Formula  Case  Functional  Remark  a_iso(²⁷Al) [MHz]  Axial part b of the aluminum-27 hyperfine interaction (A∥ = A_iso + 2b) [MHz]
2H-AlN  defect pair of a nitrogen interstitial and aluminum-site boron (N_{i}–B_{Al}), charge 0, spin 1/2, about Cs symmetry, nucleus: Al with 5 N at 1.92 to 2.07 Å, 2.07 Å from the atom with the most spin  PBEsol on HSE06 geometries  the isotropic part lacks core polarization  -9.37  0.52